potassium tetraselenoantimonate [#161], P incorporated on the Se sublattice (P(Se)) (4-fold site), 1/16 substitution / r2SCAN / net spin moment of the cell 1 μB / largest spin moment on one atom 0.289 μB